Calculated properties

r2SCAN+rVV10 predicts that cubic Pt1 Rb2 [#224] has a ΔHf of 0.4 eV/atom.
Boltzmann equation in r2SCAN+U gives Mg2Ni3O6 [C2] (temperature: 300) (remark: without scattering by spins) a r2SCAN+U BTE lattice thermal conductivity κ_lat at room temperature, averaged over x, y and z of 4.22 W/mK, a κ_lat along the lowest-conductivity axis (T = 300 K, BTE, r²SCAN+U) of 3.40 W/mK and a lattice thermal conductivity anisotropy κ_max/κ_min at room temperature (r2SCAN+U, BTE) of 1.37.
r2SCAN+rVV10 predicts that monoclinic As3 In3 Te1 Zn1 [#8] has a magnetic moment per atom of 0.0 Bohr magnetons per atom.
r2SCAN predicts that hexagonal Cr1 Si4 W1 [#181] has a cell volume per atom of 13 Å³/atom.
r2SCAN+rVV10 predicts that triclinic ordered Sr0.25Ca0.75SbS2F [#1] has an elastic shear modulus of 15 GPa and a Young modulus of 39 GPa.
r2SCAN predicts that a (110) slab of monoclinic O6 Si2 Sn1 [#15] has an ionisation energy of 7.6 eV.
r2SCAN+rVV10 gives rhombohedral In1 Sb1 Si2 Te6 [#146] a ΔHf of -0.2 eV/atom.
r2SCAN predicts that rhombohedral scandium zirconate [#146] (temperature: 300) has a phonon thermal conductivity κph in the direction where it is highest, from the Boltzmann equation with r2SCAN at room temperature of 4.26 W/mK, a κL (avg., isotopically pure, 300 K, r2SCAN-BTE) of 3.65 W/mK, a four-phonon scattering rate of heat-carrying phonons normalized to their total rate at room temperature (Boltzmann equation, r2SCAN functional) of 13.3 %, a thermal-conductivity-weighted median phonon mean free path at room temperature from r2SCAN BTE calculations of 36.5 nm, a κph,a (300 K, r2SCAN BTE) of 3.33 W/mK and a b-axis κl at room temperature obtained by solving the BTE with the r²SCAN functional of 3.33 W/mK.
r2SCAN+rVV10 predicts that a (311) slab of orthorhombic Ag3 Ge3 P6 Si1 Sn1 [#42] (remark: may be polar) has a surface formation energy of 1.0 J/m^2.
r2SCAN+rVV10 predicts that a (001) slab of monoclinic ordered Cd0.5Zn0.5As2 [#7] has a surface formation energy of 0.5 J/m^2.
r2SCAN predicts that monoclinic C3 Re2 U2 [#12] (wavelength: 633, thickness: 10) has a lowest principal plasma energy of 1.25 eV, a second-largest principal plasma energy ħω_p as a fraction of the largest of 0.88, an optical reflectance for 633 nm light of 53 %, a quasi-static Q_LSPR (−ε1/ε2) at 633 nm of 0.00, a L* of 78 and a redness (a*) of -1.
r2SCAN, Reuss's bound at 300 K gives cubic Ir2 Mg1 O4 [#227] a r2SCAN Reuss-averaged bulk modulus at room temperature of 178.2 GPa.